DFT results

Al2In3P5 (space group Imm2) by r²SCAN (remark: doubtful) => conduction-band effective mass 0.36 m_0